Computed values

Formula & Symmetry & Functional & Result \\
\hline
Ca1 O10 P2 Zn2 & Pbcn & r2SCAN meta-GGA & mean atoms-in-molecules (AIM) charge on Ca 1.67 e; mean atoms-in-molecules (AIM) charge on Zn 1.40 e; mean atoms-in-molecules (AIM) charge on P 3.88 e; mean atoms-in-molecules (AIM) charge on O -1.22 e \\
Ir1 Ni6 W1 & Fmmm & r2SCAN meta-GGA & mean atoms-in-molecules (AIM) charge on W 0.93 e; mean atoms-in-molecules (AIM) charge on Ni -0.04 e; mean atoms-in-molecules (AIM) charge on Ir -0.68 e \\
Cs4 O12 Pa1 U3 & Im-3m & r2SCAN+U & mean atoms-in-molecules (AIM) charge on Cs 0.82 e; mean atoms-in-molecules (AIM) charge on Pa 2.95 e; mean atoms-in-molecules (AIM) charge on U 2.83 e; mean atoms-in-molecules (AIM) charge on O -1.23 e \\
Al1 Hf2 Mo1 & P4/mmm & r2SCAN meta-GGA & mean atoms-in-molecules (AIM) charge on Hf 1.01 e; mean atoms-in-molecules (AIM) charge on Mo -1.25 e; mean atoms-in-molecules (AIM) charge on Al -0.77 e \\
Li1 Pa1 S4 U2 & P2/m & r2SCAN meta-GGA & mean atoms-in-molecules (AIM) charge on Li 0.91 e; mean atoms-in-molecules (AIM) charge on Pa 1.83 e; mean atoms-in-molecules (AIM) charge on U 1.61 e; mean atoms-in-molecules (AIM) charge on S -1.49 e \\
La1 Ru2 & P63/mmc & r2SCAN meta-GGA & mean atoms-in-molecules (AIM) charge on La 1.28 e; mean atoms-in-molecules (AIM) charge on Ru -0.64 e \\
Cu7 Ga1 Si2 & I4/mmm & r2SCAN meta-GGA & mean atoms-in-molecules (AIM) charge on Cu -0.06 e; mean atoms-in-molecules (AIM) charge on Ga 0.19 e; mean atoms-in-molecules (AIM) charge on Si 0.11 e \\
Ag1 Sb1 Se2 & C2/c & r2SCAN meta-GGA & mean atoms-in-molecules (AIM) charge on Ag 0.41 e; mean atoms-in-molecules (AIM) charge on Sb 0.96 e; mean atoms-in-molecules (AIM) charge on Se -0.69 e \\